formula & symmetry & system & measured & theory & result \\
\hline
InPt$_5$Co$_4$ & #123 & - & - & DFT (LDA) & density of states N(E) averaged over approximately E$_F$ ± 0.2 eV 1.168 states/eV per atom; spin polarisation of the electronic states near the Fermi level -58.20 %; maximum spin magnetic moment on a single atom 1.775 μ_B \\
SnCoPt & #12 & cell parameters taken from PtCoGa & - & DFT-PBEsol & density of states N(E) averaged over approximately E$_F$ ± 0.2 eV 0.755 states/eV per atom; spin polarisation of the electronic states near the Fermi level -41.83 %; maximum spin magnetic moment on a single atom 0.675 μ_B \\
corundum-type V$_2$O$_3$ & - & - & ordered moment 1.2 μB (for V) & PBEsol+SOC & density of states N(E) averaged over approximately E$_F$ ± 0.2 eV 0.688 states/eV per atom; maximum spin magnetic moment on a single atom 1.152 μ_B; magnitude of the largest atomic orbital magnetic moment 0.020 μ_B \\
Y$_2$N$_3$ & #164 & - & - & DFT (LDA) & density of states N(E) averaged over approximately E$_F$ ± 0.2 eV 1.215 states/eV per atom \\
Ti6PtIn & Pm-3 & at 1.5 GPa & - & rev-vdW-DF2 & density of states N(E) averaged over approximately E$_F$ ± 0.2 eV 1.200 states/eV per atom \\
PbHfMg$_2$ & #123 & - & - & HSEsol & density of states N(E) averaged over approximately E$_F$ ± 0.2 eV 0.340 states/eV per atom; mean magnitude of the group velocity on the Fermi surface 7.384 10⁵ m/s \\
CoPt3 & Pm-3m & - & ordered moment 1.64 μB (L1_2 ordered, for Co, bulk, chemically ordered, polarized neutron scattering) & DFT-HSE06 & density of states N(E) averaged over approximately E$_F$ ± 0.2 eV 0.444 states/eV per atom; spin polarisation of the electronic states near the Fermi level 11.94 %; maximum spin magnetic moment on a single atom 2.421 μ_B \\
AuRuMn$_2$Sb$_2$ & #115 & ε_[110] = +2%, uniaxial & - & PBEsol+SOC & density of states N(E) averaged over approximately E$_F$ ± 0.2 eV 0.502 states/eV per atom; maximum spin magnetic moment on a single atom 3.574 μ_B; magnitude of the largest atomic orbital magnetic moment 0.066 μ_B \\
NbW$_3$S$_7$Se & - & isolated sheet & - & WC & density of states N(E) averaged over approximately E$_F$ ± 0.2 eV 0.333 states/eV per atom \\
Sn$_2$TaSSe$_5$ & #156 & biaxially strained by -2.25% in the (0001) plane & - & DFT (LDA) & density of states N(E) averaged over approximately E$_F$ ± 0.2 eV 0.261 states/eV per atom \\
NbRuO4 & Cmmm & - & - & LAK & density of states N(E) averaged over approximately E$_F$ ± 0.2 eV 0.572 states/eV per atom \\
ordered NaSi$_{0.75}$Ge$_{0.25}$ & #25 & cell parameters taken from Na$_4$Ga$_3$Ge & - & MS0 & density of states N(E) averaged over approximately E$_F$ ± 0.2 eV 0.335 states/eV per atom \\
Cu3AsSe4 & Pm & - & - & DFT-HSE06 & density of states N(E) averaged over approximately E$_F$ ± 0.2 eV 0.361 states/eV per atom \\
AgCuPt$_6$Fe$_2$ & #8 & - & - & DFT (LDA) & density of states N(E) averaged over approximately E$_F$ ± 0.2 eV 0.712 states/eV per atom; spin polarisation of the electronic states near the Fermi level -32.84 %; maximum spin magnetic moment on a single atom 3.087 μ_B \\
Pd$_6$CoFe & #123 & under biaxial strain of -2.25% in the (001) plane, other dimensions fixed & - & DFT-PBEsol & density of states N(E) averaged over approximately E$_F$ ± 0.2 eV 1.279 states/eV per atom; spin polarisation of the electronic states near the Fermi level -60.57 %; maximum spin magnetic moment on a single atom 3.139 μ_B; magneto-crystalline anisotropy energy per atom (positive values indicate an easy axis) -0.013 meV/atom; magnetocrystalline anisotropy constant K (K > 0 for an easy axis) -0.160 MJ/m³; m$_L$ (most magnetic element) 0.070 μ_B \\
IrCr$_2$ & #227 & - & - & TM & density of states N(E) averaged over approximately E$_F$ ± 0.2 eV 0.734 states/eV per atom \\
Ir$_4$FeSr$_2$Ge$_3$ & #115 & ε_[110] = +1.5%, uniaxial & - & MGGAC & density of states N(E) averaged over approximately E$_F$ ± 0.2 eV 0.481 states/eV per atom; spin polarisation of the electronic states near the Fermi level -32.76 %; maximum spin magnetic moment on a single atom 3.249 μ_B \\
CuMgBa & #129 & biaxially strained by -2% in the (001) plane & - & DFT (LDA) & density of states N(E) averaged over approximately E$_F$ ± 0.2 eV 0.703 states/eV per atom \\
V$_2$N & #141 & - & - & optB88-vdW & density of states N(E) averaged over approximately E$_F$ ± 0.2 eV 0.918 states/eV per atom \\
CoPtAl2 & P21 & +0.75% uniaxial strain along [100] & - & DFT-HSE06 & density of states N(E) averaged over approximately E$_F$ ± 0.2 eV 0.168 states/eV per atom; spin polarisation of the electronic states near the Fermi level -42.15 %; maximum spin magnetic moment on a single atom 1.535 μ_B \\
NiLa & #63 & biaxially strained by +1% in the (001) plane & - & DFT-PBEsol & density of states N(E) averaged over approximately E$_F$ ± 0.2 eV 0.850 states/eV per atom; mean magnitude of the group velocity on the Fermi surface 3.898 10⁵ m/s; energy difference ΔE with respect to the unstrained lattice 0.740 meV/atom; average in-plane stress (tensile positive) 0.530 GPa \\
La3Pt2Ge2 & Immm & on the lattice of La3Ni2Ge2 & - & DFT-HSE06 & density of states N(E) averaged over approximately E$_F$ ± 0.2 eV 0.490 states/eV per atom \\
Fe$_5$TiB$_2$ & #71 & - & - & DFT-PBEsol & density of states N(E) averaged over approximately E$_F$ ± 0.2 eV 0.702 states/eV per atom; spin polarisation of the electronic states near the Fermi level -18.54 %; maximum spin magnetic moment on a single atom 1.858 μ_B \\
Pt$_3$Ge & #194 & cell parameters taken from Ni$_3$Ge & - & MS-PBEl & density of states N(E) averaged over approximately E$_F$ ± 0.2 eV 0.440 states/eV per atom \\